HSE06 ΔSCF on r²SCAN+rVV10 geometries run on amorphous Si2N2O with surface densities of 1.7 NH2, 3.4 OH and 3.4 NH per nm², C atom (in C5HF6O2, which has no bond to the surface; bonded to O and 2 C; one of 2 alike) of reacted hexafluoroacetylacetone (enol) (split into C5HF6O2 (with no bond to the surface) and H (on N)), adsorbate coverage of 0.85 per nm² (remark: not checked against measurements; one small patch, and a learned potential made the glass; the surface is metastable, as it has a lower form; other products may be lower) finished: core-level C 1s binding-energy shift (relative to C bonded to O and 2 C in gaseous Hhfac, a mean over 2 such atoms) = -2.69 eV
PBEsol run on amorphous InGaZnO4 surface with 6.9 OH groups per nm², band of the bend of OH bonded to Ga and In (the lower in wavenumber of 2 such; one mode per cell) at the reacting site after the step O-H* + Si(OEt)4 → O-Si(OEt)3* + EtOH, 1.2 nm² supercell (remark: such values missed their lab check in r2SCAN+rVV10; one small patch, and a learned potential made the glass; the product may have lower forms; less sure, as it couples to atoms that were held) finished: wave number (harmonic) = 432 cm-1